DFT results

* FrKCl2 (R-3m): PET-MAD-S 1.6+D3(BJ) (machine-learned potential) lowest zone-center optical phonon frequency (negative if imaginary) 49.58 cm⁻¹
* tetragonal InMg9Sn2 (P4/mmm, No. 123), neutral H interstitial defect, calculated in a cell of 24 atoms: r2SCAN+SOC (remark: doubtful) D(E) averaged from about 0.4 eV below to about 0.4 eV above E_F 0.318 states/eV per atom
* tetragonal Pd2Ti (I4/mmm, No. 139): HSE06 D(E) averaged from about 0.4 eV below to about 0.4 eV above E_F 0.442 states/eV per atom
* Mg6MnGa2, (10-10) film, about 14 Å thick (on the ordered crystal's own axes), with Sn for the outermost Ga: HSE06 D(E) averaged from about 0.2 eV below to about 0.2 eV above E_F 0.412 states/eV per atom, spin polarisation in the vicinity of the Fermi level -6.89 %, highest spin magnetic moment among all atomic sites 4.355 Bohr magnetons